formula & case & functional & remark & result \\
\hline
Si2H6* dissociation to SiH3SiH2* + H* on the Si-terminated (011) surface of MnP-type RhSi, axes ordered b < a < c, with a precoverage of 12.6 Si per nm² & slab area 1.58 × 10⁻¹⁴ cm² per cell & harmonic transition-state theory on optB88-vdW//rev-vdW-DF2 & the same calculation in rev-vdW-DF2 missed its lab check on clean surfaces' barriers; the search may have missed a lower arrangement of the layer & log10 of the forward rate constant in s⁻¹ at 200 °C 7.9; log10 of the forward rate constant in s⁻¹ at 300 °C 8.5; log10 of the forward rate constant in s⁻¹ at 400 °C 8.9; log10(k_rev/s⁻¹) at 300 °C, per site at unit coverages 2.8; log10 γ at 300 °C, γ = reaction probability per gas-surface collision -2.2 \\
surface reaction Ru(CH2CHCHCH2)(CO)3(ads) → Ru(CH2CHCHCH2)(CO)2(ads) + CO(ads) on Ru(0001) at an initial CO coverage of 7.5 nm⁻² & slab area 1.59 × 10⁻¹⁴ cm² per cell & harmonic transition-state theory on r2SCAN+rVV10//rev-vdW-DF2 & the same calculation in rev-vdW-DF2 missed its lab check on clean surfaces' barriers; the saddle has no imaginary mode on a rigid slab; may be too fast, as any rise to the separated fragments isn't counted & log10 of the forward rate constant in s⁻¹ at 200 °C 12.3; log10 of the forward rate constant in s⁻¹ at 300 °C 12.4; log10 of the forward rate constant in s⁻¹ at 400 °C 12.5; log10 of the reactive sticking coefficient at 300 °C, neglecting site blocking by the layer 0.0 \\
reaction Al(C2H5)3* → Al(C2H5)2* + C2H5* on Al/Ni-terminated NiAl(110) precovered with 1.2 iPr-dad per nm² & 1.64 nm² cell, iPr-dad: 1,4-diisopropyl-1,4-diazabutadiene & harmonic transition-state theory on r2SCAN+rVV10//rev-vdW-DF2 & the same calculation in rev-vdW-DF2 missed its lab check on clean surfaces' barriers; no saddle, and the path may rise further; may be too fast, as any rise to the separated fragments isn't counted & log10 of the forward rate constant in s⁻¹ at 200 °C 11.5; log10 of the forward rate constant in s⁻¹ at 300 °C 11.9; log10 of the forward rate constant in s⁻¹ at 400 °C 12.1; log10 of the reactive sticking coefficient at 300 °C, neglecting site blocking by the layer 0.0 \\
RhCl(CO)2(ads) → RhCl(CO)(ads) + CO(ads) on RhAl(110) (Al/Rh termination, Al precoverage 15.8 nm⁻²) & slab area 1.01 × 10⁻¹⁴ cm² per cell & harmonic transition-state theory on rev-vdW-DF2 & this method missed its lab check on clean surfaces' barriers; the surface itself rearranges; a bond is so stretched that an adsorbate may be little more than its pieces; an adsorbed state may be short-lived; it may split as it lands; the barrier may be far too high, as the path may not begin at the reactant's lowest pose; the saddle has no imaginary mode on a rigid slab; may be too fast, as any rise to the separated fragments isn't counted & log10 of the forward rate constant in s⁻¹ at 200 °C 10.4; log10 of the forward rate constant in s⁻¹ at 300 °C 10.7; log10 of the forward rate constant in s⁻¹ at 400 °C 10.9 \\
reaction Rh(acac)(cod)* → Rh(cod)* + acac* on Rh(111) precovered with 7.6 O per nm² & 1.57 nm² cell, acac: acetylacetonate, cod: 1,5-cyclooctadiene & harmonic transition-state theory on RPBE//rev-vdW-DF2 & the layer rearranges into a higher form than its reference, and a lower one may exist; the layer has a lower arrangement that the search missed; the search may have missed a lower arrangement of the layer; may be too fast, as any rise to the separated fragments isn't counted; the reactant is unbound in this method, so this means little & log10 of the forward rate constant in s⁻¹ at 200 °C 0.0; log10 of the forward rate constant in s⁻¹ at 300 °C 2.3; log10 of the forward rate constant in s⁻¹ at 400 °C 4.0 \\
Co(CH2CHCH2)(CO)3(ads) → Co(CH2CHCH)(CO)3(ads) + H(ads) on CoSi2(111) (Si termination, Cl precoverage 8.1 nm⁻²) & slab area 1.49 × 10⁻¹⁴ cm² per cell & harmonic transition-state theory on rev-vdW-DF2 & this method missed its lab check on clean surfaces' barriers; the surface itself rearranges; the barrier may be too high, as the path starts above the reactants' lowest state; the layer rearranges into a higher form than its reference, and a lower one may exist; may be too fast, as any rise to the separated fragments isn't counted & log10 of the forward rate constant in s⁻¹ at 200 °C -7.6; log10 of the forward rate constant in s⁻¹ at 300 °C -4.2; log10 of the forward rate constant in s⁻¹ at 400 °C -1.7 \\
acac dissociation from adsorbed Ir(acac)(CO)2 into Ir(CO)2* + acac* on H-precovered Ir(211) (5.5 H/nm²) & 1.82 nm² cell, acac: acetylacetonate & harmonic transition-state theory on RPBE//rev-vdW-DF2 & an adsorbed state may be short-lived; may be too fast, as any rise to the separated fragments isn't counted & log10 of the forward rate constant in s⁻¹ at 200 °C 12.5; log10 of the forward rate constant in s⁻¹ at 300 °C 12.7; log10 of the forward rate constant in s⁻¹ at 400 °C 12.8 \\
CH2CHCH(ads) → CH2CCH(ads) + H(ads) on Al-terminated Ni2Al3(10-11) & - & harmonic transition-state theory on RPBE//rev-vdW-DF2 & - & log10 of the forward rate constant in s⁻¹ at 200 °C -0.2; log10 of the forward rate constant in s⁻¹ at 300 °C 2.1; log10 of the forward rate constant in s⁻¹ at 400 °C 3.7; log10(k_rev/s⁻¹) at 300 °C, per site at unit coverages 1.4 \\
the reaction Ru(EtCp)2* → Ru(EtCp)* + (EtCp)* on Al-terminated RuAl(100) precovered with 1.9 CH3CH(CH2)CH3 per nm² & 1.61 nm² cell & harmonic transition-state theory on RPBE//rev-vdW-DF2 & the path may rise further; only an estimate, as no saddle converged; may be too fast, as any rise to the separated fragments isn't counted; the reactant is unbound in this method, so this means little & log10 of the forward rate constant in s⁻¹ at 200 °C -25.5; log10 of the forward rate constant in s⁻¹ at 300 °C -19.0; log10 of the forward rate constant in s⁻¹ at 400 °C -14.3 \\
the reaction Al(CH3)2Cl* + ZrCl4* → Al(CH3)2Cl2* + ZrCl3* on Al-terminated D023-ZrAl3(110) & - & harmonic transition-state theory on rev-vdW-DF2 & this method missed its lab check on barriers; the saddle is only one stage's, and another may be higher; DFT didn't follow the whole path & log10 of the forward rate constant in s⁻¹ at 200 °C, per site at unit coverages 0.1; log10 of the forward rate constant in s⁻¹ at 300 °C, per site at unit coverages 2.5; log10 of the forward rate constant in s⁻¹ at 400 °C, per site at unit coverages 4.2; log10(k_rev/s⁻¹) at 300 °C, per site at unit coverages 8.7 \\
the reaction Ni(CH2CHCH2)(Cp)* → Ni(CH2CHCH2)* + (Cp)* on Ni/Si-terminated NiSi(111) precovered with 5.2 Cl per nm² & 1.16 nm² cell & harmonic transition-state theory on RPBE//rev-vdW-DF2 & the saddle has no imaginary mode on a rigid slab; the layer rearranges into a higher form than its reference, and a lower one may exist; the search may have missed a lower arrangement of the layer; DFT didn't follow the whole path; may be too fast, as any rise to the separated fragments isn't counted; the reactant is unbound in this method, so this means little & log10 of the forward rate constant in s⁻¹ at 200 °C -8.6; log10 of the forward rate constant in s⁻¹ at 300 °C -5.2; log10 of the forward rate constant in s⁻¹ at 400 °C -2.9 \\
Hf(NH2)F2* → Hf(NH)F2* + H* on Hf/N-terminated HfN(100) & - & harmonic transition-state theory on rev-vdW-DF2 & this method missed its lab check on barriers; the barrier may be too low, as DFT didn't follow the whole path & log10 of the forward rate constant in s⁻¹ at 200 °C 5.7; log10 of the forward rate constant in s⁻¹ at 300 °C 7.0; log10 of the forward rate constant in s⁻¹ at 400 °C 7.9; log10(k_rev/s⁻¹) at 300 °C, per site at unit coverages 3.6 \\